Calculations on a H–O defect pair (H_i–O_i) in 4H-carborundum (space group P63mc, #186) (4H polytype, charge 0, spin 1/2, about C1 symmetry, nucleus: C with 4 Si at 1.87 to 1.90 Å, 4.48 Å from the atom with the most spin) with HSE (remark: this charge is never the stable one) yield a ¹³C hyperfine A-tensor eigenvalue closest to zero of 24.7 MHz, a principal ¹³C hyperfine coupling constant of intermediate magnitude of 24.8 MHz, an A(¹³C) principal value (largest in magnitude) of 27.9 MHz and a part of the ¹³C hyperfine constant a_iso due to core-electron spin polarization of -0.48 MHz.